First-principles data

compound; space group; case; functional; calculated band gap E_g [eV]; lab value
LiFe2SbO6; Pnn2, no. 34; -; r2SCAN+U; 2.29; -
Lu(OH)3; P1, no. 1; -; DFT-HSE06; 6.37; -
mercury zinc chloride HgZn2Cl6; C2/m, no. 12; start: r²SCAN; GW (G0W0@r2SCAN); 5.17; -
radium zirconium fluoride RaZrF6; R-3, no. 148; -; DFT-HSE06; 9.01; -
barium palladium chloride BaPdCl4; P42/mmc, no. 131; -; DFT-HSE06; 2.87; -
ordered In0.5Al0.5N; I-42d, no. 122; -; DFT-HSE06; 2.57; In0.5Al0.5N (alloy, wurtzite, P63mc): optical gap 2.56 eV (film, sputtered on sapphire, degenerate n-type 10^20-10^21 cm-3, Burstein-Moss shifted)
ThTeO4; P2/c; -; r2SCANh; 3.03; -
radium zirconium oxide Ra2ZrO4; I4/mmm, no. 139; -; DFT-HSE06; 4.52; -